According to PBE0-D3(BJ), gaseous CH3C(CH3)NCHCH2 has a shortest C–H bond of 1.080 Å, a longest C-H bond length of 1.09 Å, a shortest C-C distance of 1.330 Å, a maximum carbon–carbon bond distance of 1.51 Å, a shortest C–N bond of 1.280 Å and a longest C-N bond length of 1.39 Å.